Compound; Space group; Theory; Theoretical width of the largest electronic gap close to E_F [eV]; Theoretical HOMO-LUMO gap [eV]
CsTe; Pbam; HSE; 1.811; 1.811